Calculations on the ruthenium acetylacetonate complex Ru(acac)3 adsorbed on Ru(0001) (acac: acetylacetonate) with r2SCAN+rVV10//rev-vdW-DF2 (remark: the same calculation in rev-vdW-DF2 missed its lab check; an adsorbed state has a lower form, perhaps behind a barrier) yield an adsorption energy, with more negative values meaning stronger binding of -3.80 eV and an energy of formation from Ru(s), CH4(g), H2O(g) and H2(g) of 15.12 eV.
Calculations on a C atom (bonded to H and 2 C, and to Ru of the surface; one of 4 alike) of intact adsorbed HfCp(NMe2)3 on bare RuAl(110) (coverage 1.00 per nm²) with r2SCAN ΔSCF on r2SCAN+rVV10 geometries (remark: its lab check passed, but had no case like this; partly dissociated, with a bond stretched by over 18%; at best metastable, as a reacted form is lower) yield a C 1s binding energy (referenced to the Fermi level, calibrated to one measured line) of 283.82 eV.
With PBEsol, we obtain for interstitial F at the 60° dislocation with Burgers vector b = 1/2⟨110⟩ in Al (Fm-3m) (1/2⟨110⟩(111) slip system, dislocation line along ⟨110⟩, one defect every 8.5 Å along the dislocation) a nearest-neighbor distance of F at the dislocation core of 1.86 angstrom, a q_Löwdin(F) at the dislocation core of -0.42 e, a lowest-energy site to core center distance of 1.8 angstrom and a Voronoi excess volume of its most favourable core site before segregation of 4.0 %.
Calculations on a W-for-Pb substitution in ordered PbZr0.5Ti0.5O3 (R3m) (at the 3a Wyckoff position with 9 O nearest neighbours, average distance 2.77 Å) with HSE06 yield a nearest-neighbour distance dNN of W (neighbour: O), charge 0 of 2.01 angstrom, a W off-site displacement, q = 0 of 1.28 angstrom, a nearest-neighbour distance dNN of W (neighbour: O), charge -3 of 2.09 angstrom, a W off-site displacement, q = -3 of 1.44 angstrom, a nearest-neighbour distance dNN of W (neighbour: O), charge -4 of 2.11 angstrom and a W off-site displacement, q = -4 of 1.51 angstrom.